DFT results

We ran PBEsol on substitutional Cr on the Mo site in BaF6Mo in No. 148 (on 1 of 4 sublattice sites) and found that its mean density of states in a window of roughly ±0.4 eV centred on EF is 0.512 states/eV per atom, its DOS spin polarization near EF is 99.93 %, its net spin magnetic moment per cell is 8 μ_B and its largest atomic spin magnetic moment is 2.196 μ_B. We ran HSEsol+SOC on AgAuGa4La2 in No. 38 and found that its mean density of states in a window of roughly ±0.4 eV centred on EF is 0.279 states/eV per atom.